## rhombohedral CoMn2V3O8 [R-3m, #166]
r²SCAN results
density: 4.96 g/cm^3
E_compound − E_competing phases: 33 meV/atom
cohesive energy per atom: 5.68 eV/atom

## tetragonal Ba2Sb [I4/mmm, #139]
GGA-PBEsol results
shear modulus: 15 GPa
Young's modulus of elasticity: 38 GPa